First-principles data

Calculations on TaNiPt (C2/m) (at 4.5 GPa) with BLYP (remark: doubtful: the average over energy may be far from the value at the Fermi level itself, and can even change the other way) yield a DOS near E_F (about ±0.4 eV) of 0.497 states/eV per atom.

With r2SCAN+D3(BJ), we obtain for TaSn3S8 (P-3m1) (-0.5% biaxial strain in the (0001) plane) a DOS near E_F (about ±0.4 eV) of 0.166 states/eV per atom, a strain-induced change in total energy of 0.636 meV atom⁻¹ and an average of the two in-plane principal stresses (tension taken as positive) of -0.890 GPa.

Calculations on TiWCo9Cu (R3m) with DFT (r2SCAN) (remark: doubtful) yield a DOS near E_F (about ±0.4 eV) of 0.802 states/eV per atom, a DOS spin polarization near E_F of -64.11 %, a G_Hill of 80.49 GPa, a Hill Young's modulus E_H of 215.2 GPa, a C11 of 347.0 GPa and a C12 of 205.2 GPa.

With mBEEF, we obtain for Y2PtAuGa4Al8 (I4/mmm) (remark: doubtful) a DOS near E_F (about ±0.4 eV) of 0.198 states/eV per atom.

Calculations on zinc germanium diarsenide (ZnGeAs2) (Ama2) with DFT (r2SCAN) yield a DOS near E_F (about ±0.4 eV) of 0.086 states/eV per atom and a relative energy vs. I-42d ordering of 39.37 meV atom⁻¹.

With DFT (PBEsol), we obtain for La3Rh4Ge4 (Immm) ((001) biaxial strain, ε = -3%) a DOS near E_F (about ±0.4 eV) of 0.539 states/eV per atom, a strain-induced change in total energy of 20.27 meV atom⁻¹ and an average of the two in-plane principal stresses (tension taken as positive) of -5.568 GPa.

With DFT (PBEsol), we obtain for TiVS2 (P312) a DOS near E_F (about ±0.4 eV) of 0.686 states/eV per atom and a relative energy vs. P-31m ordering of -4.400 meV atom⁻¹.

With DFT (PBEsol), we obtain for Hf5MoC6 (C2/m) a DOS near E_F (about ±0.4 eV) of 0.285 states/eV per atom.

Calculations on WTi2IrO8 (Cmm2) (at 10 GPa) with DFT (r2SCAN) yield a DOS near E_F (about ±0.4 eV) of 0.208 states/eV per atom.

Calculations on TaV3B4 (P-1) with DFT (PBEsol) yield a DOS near E_F (about ±0.4 eV) of 0.316 states/eV per atom and a relative energy vs. Cm ordering of 1.457 meV atom⁻¹.

With BLYP, we obtain for Cu6SnO8 (Fm-3m) (at 1.5 GPa) a DOS near E_F (about ±0.4 eV) of 0.443 states/eV per atom.

Calculations on NaLi5Se6 (R32) with DFT (r2SCAN) yield a DOS near E_F (about ±0.4 eV) of 0.319 states/eV per atom.

With hybrid DFT (HSE06), we obtain for Ni5AgIn9 (P31m) (biaxially strained by +2% in the (0001) plane, cell otherwise fixed) a DOS near E_F (about ±0.4 eV) of 0.253 states/eV per atom and an average of the two in-plane principal stresses (tension taken as positive) of 4.067 GPa.

Calculations on Sn2GeC5 (Imm2) with AM05 yield a DOS near E_F (about ±0.4 eV) of 0.282 states/eV per atom.

With DFT (r2SCAN), we obtain for Mn5Au (Cmmm) a DOS near E_F (about ±0.4 eV) of 0.648 states/eV per atom, a G_Hill of 47.53 GPa, a Hill Young's modulus E_H of 120.9 GPa, a maximum site-projected spin moment of 4.255 μ_B, a ν_H of 0.272 and a longitudinal sound velocity v_l (polycrystalline) of 4.217 km/s.

With TM, we obtain for Pd3Pt3Ge8 (Pm) (Pm order with 75% unlike pairs) a DOS near E_F (about ±0.4 eV) of 0.358 states/eV per atom.